Calculated properties

Within mBEEF, barium lanthanum zirconium oxide (BaLa<sub>2</sub>ZrO<sub>6</sub>) (R3) is found to have a formation energy of -3.6 eV per atom.
Within DFT (r2SCAN), CoMn<sub>8</sub> intermetallic (I4/mmm) (remark: not the ground state; doubtful) is found to have a formation energy of 0.5 eV per atom.
Within hybrid DFT (HSE06), CaYPd<sub>6</sub>Au<sub>4</sub> intermetallic (Immm) is found to have a formation energy of -0.6 eV per atom.
Within RPA@r²SCAN, lanthanum gold germanide (LaAu<sub>2</sub>Ge<sub>2</sub>) (I4/mmm) is found to have a formation energy of -0.6 eV per atom.
tungsten tantalum vanadium carbide (W<sub>2</sub>TaVC<sub>4</sub>) (R-3m) was studied in MACE-MPA-0 (machine-learned potential), where its formation energy equals -0.2 eV per atom.
WV intermetallic (Fd-3m) was studied in hybrid DFT (HSE06) (remark: doubtful: it includes the strain energy of another functional's geometry), where its formation energy equals -0.1 eV per atom.
tantalum cobalt silicide (TaCoSi) (F-43m) was studied in AM05, where its formation energy equals -0.7 eV per atom.
Within DFT-PBEsol, Cs2PbZn2Se4 (C2/m) is found to have a formation energy of -0.9 eV per atom.
Within rVV10, LuGaTe3 (Cmc21) is found to have a formation energy of -0.7 eV per atom.
Within optB88-vdW, Ca<sub>2</sub>YMg<sub>3</sub> intermetallic (P4/mmm) is found to have a formation energy of -0.1 eV per atom.
YSH (P-6m2) was studied in DFT-PBEsol, where its formation energy equals -1.7 eV per atom.
In<sub>6</sub>NP<sub>5</sub> (Pmm2) was studied in DFT (LDA) (remark: doubtful: it includes the strain energy of another functional's geometry), where its formation energy equals -0.1 eV per atom.
CuInSn intermetallic (P4<sub>2</sub>/mmc) was studied in DFT-PBEsol, where its formation energy equals 0.0 eV per atom.
K4Pb2BiSb3 (Cm) was studied in optB86b-vdW (remark: doubtful: it includes the strain energy of another functional's geometry), where its formation energy equals -0.2 eV per atom.
Within hybrid DFT (HSE06), half-Heusler ScPtSb (F-43m) is found to have a formation energy of -1.4 eV per atom.
Within DFT-PBEsol, hafnium niobium oxide (HfNb<sub>2</sub>O<sub>4</sub>) (I4<sub>1</sub>/amd) is found to have a formation energy of -2.3 eV per atom.
Within r²SCAN+rVV10, tantalum carbide (Ta<sub>3</sub>C<sub>2</sub>) (R-3m) is found to have a formation energy of -0.7 eV per atom.
Ta<sub>3</sub>MnRh<sub>4</sub> intermetallic (I4/mmm) was studied in DFT (r2SCAN), where its formation energy equals -0.5 eV per atom.
W3Mo5 (Fmmm) was studied in WC, where its formation energy equals 0.0 eV per atom.
Within DFT (LDA), Pb<sub>3</sub>Cl<sub>3</sub>IBr<sub>2</sub> (R3) is found to have a formation energy of -1.2 eV per atom.
LiIrS2 (P-3m1) was studied in WC, where its formation energy equals -0.8 eV per atom.
Within DFT (r2SCAN), Ge<sub>2</sub>Bi<sub>2</sub>S<sub>5</sub> (P-3m1) (remark: doubtful: it includes the strain energy of another functional's geometry) is found to have a formation energy of -0.3 eV per atom.
Within DFT (r2SCAN), LaLuScCu3 (I4/mmm) is found to have a formation energy of -0.2 eV per atom.
lead silicide (PbSi<sub>9</sub>) (Imm2) was studied in PET-OMAD-S (machine-learned potential), where its formation energy equals 0.1 eV per atom.